First-principles data

harmonic transition-state theory on RPBE//rev-vdW-DF2 predicts that the reaction Ru(CO)4* → Ru(CO)3* + CO* on Ru/Si-terminated CsCl-type RuSi(110) precovered with 10.3 H per nm² (periodic surface cell of 0.97 square nanometres) (remark: the layer rearranges into a higher form than its reference, and a lower one may exist; it may split as it lands; only an estimate, as no saddle converged; may be too fast, as any rise to the separated fragments isn't counted) has a log10 of the rate constant of the forward reaction in s⁻¹ at 200 °C of 11.4, a log10 of the rate constant of the forward reaction in s⁻¹ at 300 °C of 11.6 and a log10 of the rate constant of the forward reaction in s⁻¹ at 400 °C of 11.7.
harmonic transition-state theory on r2SCAN+rVV10//rev-vdW-DF2 predicts that the reaction Ru(EtCp)2* + O* → Ru(EtCp)* + cyclo[C(CH2CH3)(O)CHCHCHCH]* on Ru(10-15) precovered with 5.9 O per nm² (1.69 nm² cell) (remark: the same calculation in rev-vdW-DF2 missed its lab check on clean surfaces' barriers; the layer rearranges into a higher form than its reference, and a lower one may exist; an adsorbate's ring lies on the surface, and has nearly left its metal; an adsorbed state may be short-lived; the search may have missed a lower arrangement of the layer; only an estimate, as no saddle converged; may be too fast, as any rise to the separated fragments isn't counted) has a log10 of the forward rate coefficient in s⁻¹ per surface site at 200 °C, for unit coverages of the reactants of -11.6, a log10 of the forward rate coefficient in s⁻¹ per surface site at 300 °C, for unit coverages of the reactants of -7.0 and a log10 of the forward rate coefficient in s⁻¹ per surface site at 400 °C, for unit coverages of the reactants of -3.8.
harmonic transition-state theory on RPBE//rev-vdW-DF2 predicts that CH3OH* dissociation to CH3O* and H* on the Rh(211) surface at a Cp precoverage of 1.7 nm⁻² (periodic surface cell of 1.78 square nanometres) (remark: the search may have missed a lower arrangement of the layer) has a log10 of the rate constant of the forward reaction in s⁻¹ at 200 °C of 7.9, a log10 of the rate constant of the forward reaction in s⁻¹ at 300 °C of 8.8, a log10 of the rate constant of the forward reaction in s⁻¹ at 400 °C of 9.4 and a log10 of the reverse reaction rate per site in s⁻¹ at unit coverages and 300 °C of 3.2.
harmonic transition-state theory on RPBE//rev-vdW-DF2 predicts that the reaction Al(CH3CH(CH2)CH3)2(acac)* → Al(CH3CH(CH2)CH3)2* + acac* on Al-terminated NiAl(100) (acac: acetylacetonate) (remark: only an estimate, as no saddle converged) has a log10 of the rate constant of the forward reaction in s⁻¹ at 200 °C of 5.2, a log10 of the rate constant of the forward reaction in s⁻¹ at 300 °C of 6.8, a log10 of the rate constant of the forward reaction in s⁻¹ at 400 °C of 7.9, a log10 of the reverse reaction rate per site in s⁻¹ at unit coverages and 300 °C of 6.4 and a log10 of the reactive sticking probability at 300 °C of -5.4.
harmonic transition-state theory on r2SCAN+rVV10//rev-vdW-DF2 gives the conversion of Al(N(CH3)2)2 and NiCl2 into Al(N(CH3)2)2Cl and NiCl (all adsorbed) on the aluminum-terminated (10-11) face of Ni2Al3 (remark: the same calculation in rev-vdW-DF2 missed its lab check on barriers) a log10 of the forward rate coefficient in s⁻¹ per surface site at 200 °C, for unit coverages of the reactants of 4.2, a log10 of the forward rate coefficient in s⁻¹ per surface site at 300 °C, for unit coverages of the reactants of 5.6, a log10 of the forward rate coefficient in s⁻¹ per surface site at 400 °C, for unit coverages of the reactants of 6.6 and a log10 of the reverse reaction rate per site in s⁻¹ at unit coverages and 300 °C of 1.9.
harmonic transition-state theory on RPBE//rev-vdW-DF2 predicts that the reaction of adsorbed TiBr4 with adsorbed SiCl3 to adsorbed TiBr3 and adsorbed SiBrCl3 on Si/Ti-terminated C54-TiSi2(131) (axes a < b < c) (remark: further bonds break past the saddle) has a log10 of the forward rate coefficient in s⁻¹ per surface site at 200 °C, for unit coverages of the reactants of 3.2, a log10 of the forward rate coefficient in s⁻¹ per surface site at 300 °C, for unit coverages of the reactants of 5.1 and a log10 of the forward rate coefficient in s⁻¹ per surface site at 400 °C, for unit coverages of the reactants of 6.5.
harmonic transition-state theory on RPBE//rev-vdW-DF2 predicts that Ir(CH2CHCH2)3* → Ir(CH2CHCH2)2(CH2CHCH)* + H* on Ir(211) precovered with 2.2 CH2CHCH2/nm² (periodic surface cell of 1.82 square nanometres) (remark: may be too fast, as any rise to the separated fragments isn't counted; the reactant is unbound in this method, so this means little) has a log10 of the rate constant of the forward reaction in s⁻¹ at 200 °C of 11.4, a log10 of the rate constant of the forward reaction in s⁻¹ at 300 °C of 11.7 and a log10 of the rate constant of the forward reaction in s⁻¹ at 400 °C of 11.9.
harmonic transition-state theory on r2SCAN+rVV10//rev-vdW-DF2 predicts that the reaction Co(iPr-amd)2* → Co(iPr-amd)* + iPr-amd* on Si-terminated CoSi2(111) precovered with 4.0 CH3 per nm² (1.49 nm² cell, iPr-amd: N,N'-diisopropylacetamidinate) (remark: the same calculation in rev-vdW-DF2 missed its lab check on clean surfaces' barriers; the surface itself rearranges; the program warned about an electronic state; a lower path may have been missed; DFT didn't follow the whole path; may be too fast, as any rise to the separated fragments isn't counted; may be bound too weakly, as this method favours another spin) has a log10 of the rate constant of the forward reaction in s⁻¹ at 200 °C of -3.9, a log10 of the rate constant of the forward reaction in s⁻¹ at 300 °C of -1.8, a log10 of the rate constant of the forward reaction in s⁻¹ at 400 °C of -0.3 and a common logarithm of the reaction probability per surface collision from the gas phase at 300 °C, layer blocking not included of -13.4.
harmonic transition-state theory on optB88-vdW//rev-vdW-DF2 predicts that the reaction CHCHCHCHCCHCH* → CHCHCCHCCHCH* + H* on Al/Cu-terminated η2-CuAl(001) (axes b < c < a) (remark: the same calculation in rev-vdW-DF2 missed its lab check on barriers) has a log10 of the rate constant of the forward reaction in s⁻¹ at 200 °C of 4.3, a log10 of the rate constant of the forward reaction in s⁻¹ at 300 °C of 5.9, a log10 of the rate constant of the forward reaction in s⁻¹ at 400 °C of 7.1 and a log10 of the reverse reaction rate per site in s⁻¹ at unit coverages and 300 °C of 3.3.
harmonic transition-state theory on r2SCAN+rVV10//rev-vdW-DF2 predicts that the reaction MoCp2Cl2* → Mo(cyclo[CCHCHCHCH])CpCl2* + H* on Mo(110) precovered with 11.4 H per nm² (periodic surface cell of 1.75 square nanometres) (remark: the same calculation in rev-vdW-DF2 missed its lab check on clean surfaces' barriers; an adsorbed state may be short-lived; may be too fast, as any rise to the separated fragments isn't counted) has a log10 of the rate constant of the forward reaction in s⁻¹ at 200 °C of 5.0, a log10 of the rate constant of the forward reaction in s⁻¹ at 300 °C of 6.4 and a log10 of the rate constant of the forward reaction in s⁻¹ at 400 °C of 7.4.
harmonic transition-state theory on RPBE//rev-vdW-DF2 predicts that the reaction Hf(NH2)Cp2Cl* → Hf(HCl)Cp2(NH)* on Hf/N-terminated HfN(100) (remark: the barrier may be far too high, as the path may not begin at the reactant's lowest pose; the path's real top is probably higher; probably too high; only an estimate, as no saddle converged; a reactant or product has no intact minimum) has a log10 of the rate constant of the forward reaction in s⁻¹ at 200 °C of -16.9, a log10 of the rate constant of the forward reaction in s⁻¹ at 300 °C of -11.2 and a log10 of the rate constant of the forward reaction in s⁻¹ at 400 °C of -7.2.
harmonic transition-state theory on rev-vdW-DF2 gives *Co(CO)4 → *Co(CO)3 + *CO on CoAl(110) (Al/Co-terminated, Co precoverage 17.6 nm⁻²) (periodic surface cell of 0.91 square nanometres) (remark: this method missed its lab check on clean surfaces' barriers; an adsorbed state may be short-lived; it may split as it lands; may be too fast, as any rise to the separated fragments isn't counted) a log10 of the rate constant of the forward reaction in s⁻¹ at 200 °C of 9.5, a log10 of the rate constant of the forward reaction in s⁻¹ at 300 °C of 10.1 and a log10 of the rate constant of the forward reaction in s⁻¹ at 400 °C of 10.6.
harmonic transition-state theory on rev-vdW-DF2 gives the elementary step CH2C* → CHC* + H* at the Si/Ti-terminated (0001) surface of Ti5Si3 (remark: this method missed its lab check on barriers; the program warned about an electronic state; an adsorbed atom has sunk below the surface) a log10 of the rate constant of the forward reaction in s⁻¹ at 200 °C of 8.0, a log10 of the rate constant of the forward reaction in s⁻¹ at 300 °C of 8.9 and a log10 of the rate constant of the forward reaction in s⁻¹ at 400 °C of 9.5.
harmonic transition-state theory on RPBE//rev-vdW-DF2 gives the dissociation of Si(CH3)3(OC(CH3)(CHC(CH3)(O)))* into Si(CH3)2(OC(CH3)(CHC(CH3)(O)))* and CH3* on Cu(111) (remark: the reactant is unbound in this method, so this means little) a log10 of the rate constant of the forward reaction in s⁻¹ at 200 °C of -12.6, a log10 of the rate constant of the forward reaction in s⁻¹ at 300 °C of -8.3 and a log10 of the rate constant of the forward reaction in s⁻¹ at 400 °C of -5.3.
harmonic transition-state theory on rev-vdW-DF2 gives CH3CHCH2* → CH2CHCH2* + H* over Ni-terminated δ-Ni2Si(100) (axes b < a < c) in the presence of 13.4 Si per nm² (periodic surface cell of 1.05 square nanometres) (remark: this method missed its lab check on clean surfaces' barriers; the surface itself rearranges; the barrier may be too high, as the path starts above the reactants' lowest state) a log10 of the rate constant of the forward reaction in s⁻¹ at 200 °C of -0.1, a log10 of the rate constant of the forward reaction in s⁻¹ at 300 °C of 2.3, a log10 of the rate constant of the forward reaction in s⁻¹ at 400 °C of 4.0 and a log10 of the reverse reaction rate per site in s⁻¹ at unit coverages and 300 °C of 1.7.
harmonic transition-state theory on rev-vdW-DF2 predicts that the reaction Cu(hfac)(cod)* → Cu(cyclo[CCH2CH2CHCHCH2CH2CH])(hfac)* + H* on Al-terminated θ-CuAl2(001) precovered with 21.9 Cu per nm² (1.83 nm² cell, cod: 1,5-cyclooctadiene, hfac: hexafluoroacetylacetonate) (remark: this method missed its lab check on clean surfaces' barriers; the surface itself rearranges; the layer rearranges into a lower form than its reference; an adsorbed state may be short-lived; it may split as it lands; counts from the reactant's rearranged layer; the layer is metastable; may be too fast, as any rise to the separated fragments isn't counted) has a log10 of the rate constant of the forward reaction in s⁻¹ at 200 °C of 4.6, a log10 of the rate constant of the forward reaction in s⁻¹ at 300 °C of 6.0 and a log10 of the rate constant of the forward reaction in s⁻¹ at 400 °C of 7.0.
harmonic transition-state theory on optB88-vdW//rev-vdW-DF2 predicts that surface decomposition of CH3O* to CH3* + O* on the Si termination of Mo5Si3(110) (remark: the same calculation in rev-vdW-DF2 missed its lab check on barriers) has a log10 of the rate constant of the forward reaction in s⁻¹ at 200 °C of 2.0, a log10 of the rate constant of the forward reaction in s⁻¹ at 300 °C of 4.2, a log10 of the rate constant of the forward reaction in s⁻¹ at 400 °C of 5.8 and a log10 of the reverse reaction rate per site in s⁻¹ at unit coverages and 300 °C of -4.4.
harmonic transition-state theory on r2SCAN+rVV10//rev-vdW-DF2 predicts that the reaction Hf(cyclo[CCHCHCHCH])(CH3)2(Cp)* → Hf(CH3)2(Cp)* + cyclo[CCHCHCHCH]* on Si-terminated HfSi(210) (axes b < c < a) (remark: the same calculation in rev-vdW-DF2 missed its lab check on barriers; an adsorbate's ring lies on the surface, and has nearly left its metal) has a log10 of the rate constant of the forward reaction in s⁻¹ at 200 °C of 2.8, a log10 of the rate constant of the forward reaction in s⁻¹ at 300 °C of 4.7 and a log10 of the rate constant of the forward reaction in s⁻¹ at 400 °C of 6.0.
harmonic transition-state theory on RPBE//rev-vdW-DF2 predicts that the reaction SiF* → F* + Si* on Si-terminated tetragonal WSi2(112) precovered with 4.8 Cl per nm² (periodic surface cell of 1.24 square nanometres) has a log10 of the rate constant of the forward reaction in s⁻¹ at 200 °C of -4.0, a log10 of the rate constant of the forward reaction in s⁻¹ at 300 °C of -1.1 and a log10 of the rate constant of the forward reaction in s⁻¹ at 400 °C of 0.9.
harmonic transition-state theory on rev-vdW-DF2 gives the surface reaction of adsorbed ZrBr2 with adsorbed H, giving adsorbed ZrBr and HBr, on the Al-terminated (110) face of D0₂₃-type ZrAl3 (remark: this method missed its lab check on barriers) a log10 of the forward rate coefficient in s⁻¹ per surface site at 200 °C, for unit coverages of the reactants of -8.3, a log10 of the forward rate coefficient in s⁻¹ per surface site at 300 °C, for unit coverages of the reactants of -4.5, a log10 of the forward rate coefficient in s⁻¹ per surface site at 400 °C, for unit coverages of the reactants of -1.9 and a log10 of the reverse reaction rate per site in s⁻¹ at unit coverages and 300 °C of 12.3.
harmonic transition-state theory on r2SCAN+rVV10//rev-vdW-DF2 predicts that AlHCl2* dissociation to AlHCl* + Cl* at the (0001) surface of cobalt (remark: the same calculation in rev-vdW-DF2 missed its lab check on barriers; a bond is so stretched that an adsorbate may be little more than its pieces; the saddle has no imaginary mode on a rigid slab) has a log10 of the rate constant of the forward reaction in s⁻¹ at 200 °C of 11.6, a log10 of the rate constant of the forward reaction in s⁻¹ at 300 °C of 11.7 and a log10 of the rate constant of the forward reaction in s⁻¹ at 400 °C of 11.8.
harmonic transition-state theory on r2SCAN+rVV10//rev-vdW-DF2 gives the MoSi2(110) surface step MoCl5(a) → MoCl4(a) + Cl(a) (tetragonal phase, Mo/Si-terminated) (remark: the same calculation in rev-vdW-DF2 missed its lab check on barriers) a log10 of the rate constant of the forward reaction in s⁻¹ at 200 °C of 8.6, a log10 of the rate constant of the forward reaction in s⁻¹ at 300 °C of 9.4, a log10 of the rate constant of the forward reaction in s⁻¹ at 400 °C of 10.0, a log10 of the reverse reaction rate per site in s⁻¹ at unit coverages and 300 °C of 3.8 and a log10 of the reactive sticking probability at 300 °C of 0.0.
harmonic transition-state theory on rev-vdW-DF2 gives the reaction ZrF4* + Si* → ZrF3* + SiF* on Si-terminated ZrSi2(021) (axes c < a < b) (remark: this method missed its lab check on barriers; the saddle is only one stage's, and another may be higher; DFT didn't follow the whole path) a log10 of the forward rate coefficient in s⁻¹ per surface site at 200 °C, for unit coverages of the reactants of 6.6, a log10 of the forward rate coefficient in s⁻¹ per surface site at 300 °C, for unit coverages of the reactants of 7.9, a log10 of the forward rate coefficient in s⁻¹ per surface site at 400 °C, for unit coverages of the reactants of 8.9 and a log10 of the reverse reaction rate per site in s⁻¹ at unit coverages and 300 °C of 5.7.
harmonic transition-state theory on RPBE//rev-vdW-DF2 gives the elementary step AlH(CH3)2F* → AlH(CH3)2* + F* at the Al/Ru-terminated (110) surface of RuAl (remark: the barrier may be too low, as DFT didn't follow the whole path) a log10 of the rate constant of the forward reaction in s⁻¹ at 200 °C of 4.9, a log10 of the rate constant of the forward reaction in s⁻¹ at 300 °C of 6.4, a log10 of the rate constant of the forward reaction in s⁻¹ at 400 °C of 7.4 and a log10 of the reverse reaction rate per site in s⁻¹ at unit coverages and 300 °C of 5.6.
harmonic transition-state theory on rev-vdW-DF2 predicts that the reaction Co(Me-amd)2* → Co(Me-amd)* + Me-amd* on Co/Si-terminated CoSi(100) precovered with 2.6 N(CH3)2 per nm² (1.56 nm² cell, Me-amd: N,N'-dimethylacetamidinate) (remark: this method missed its lab check on clean surfaces' barriers; a lower path may have been missed; DFT didn't follow the whole path; may be too fast, as any rise to the separated fragments isn't counted) has a log10 of the rate constant of the forward reaction in s⁻¹ at 200 °C of 12.3, a log10 of the rate constant of the forward reaction in s⁻¹ at 300 °C of 12.6, a log10 of the rate constant of the forward reaction in s⁻¹ at 400 °C of 12.8 and a common logarithm of the reaction probability per surface collision from the gas phase at 300 °C, layer blocking not included of 0.0.
harmonic transition-state theory on RPBE//rev-vdW-DF2 gives the reaction TiBr4* + Al* → TiBr3* + AlBr* on Al-terminated Al3Ti(110) precovered with 17.1 Al per nm² (1.4 nm² cell) (remark: the surface itself rearranges; the layer rearranges into a higher form than its reference, and a lower one may exist; the path may rise further; only an estimate, as no saddle converged; may be too fast, as any rise to the separated fragments isn't counted) a log10 of the forward rate coefficient in s⁻¹ per surface site at 200 °C, for unit coverages of the reactants of 13.0, a log10 of the forward rate coefficient in s⁻¹ per surface site at 300 °C, for unit coverages of the reactants of 13.1 and a log10 of the forward rate coefficient in s⁻¹ per surface site at 400 °C, for unit coverages of the reactants of 13.1.
harmonic transition-state theory on optB88-vdW//rev-vdW-DF2 predicts that AlH(CH3)2* → AlH(CH3)* + CH3* on PF3-precovered (3.0 nm⁻²) Al/Rh-terminated RhAl(110) (periodic surface cell of 1.01 square nanometres) (remark: the same calculation in rev-vdW-DF2 missed its lab check on clean surfaces' barriers; the layer rearranges into a higher form than its reference, and a lower one may exist) has a log10 of the rate constant of the forward reaction in s⁻¹ at 200 °C of 9.3, a log10 of the rate constant of the forward reaction in s⁻¹ at 300 °C of 9.9, a log10 of the rate constant of the forward reaction in s⁻¹ at 400 °C of 10.3 and a common logarithm of the reaction probability per surface collision from the gas phase at 300 °C, layer blocking not included of 0.0.